crystal & symmetry & method & result & expt. \\
\hline
(130)-oriented CdGeO$_{3}$ surface & C2/c & r2SCAN & E$_{surf}$ 0.81 J m-2 & - \\
(112)-oriented D022 Al$_{3}$Nb surface & - & r2SCAN & work function 4.30 eV & - \\
Al$_{2}$Sr$_{3}$O$_{6}$ & R$\bar{3}$m & G0W0 from r²SCAN (with r²SCAN's spin-orbit coupling added) & computed lowest direct G₀W₀ quasiparticle gap including SOC 6.01 eV; computed E$_{g}$,dir − E$_{g}$ (G0W0+SOC) 0.02 eV & - \\
TlPd & P6$_{3}$/mmc & r2SCAN & formation energy -0.21 eV per atom & - \\
TiZr$_{2}$GeO$_{8}$ & P2 & r2SCAN & K$_{0}$ 211 GPa & - \\
(021)-oriented WMgLaNaO$_{6}$ surface & C2/m & r2SCAN & E$_{surf}$ 1.10 J m-2 & - \\
tetragonal TiSrO$_{3}$ & - & r2SCAN & D$_{calc}$ 5.11 g/cc; E$_{compound}$ − E$_{competing}$ phases -47 meV per atom; cohesive energy per atom 6.45 eV per atom & TiSrO3 (isometric, Pm-3m): density = 5.13 g/cm³ (single crystal) \\
Zn$_{4}$Hf & Imma & r2SCAN & G-modulus 47 GPa; elastic modulus 123 GPa & - \\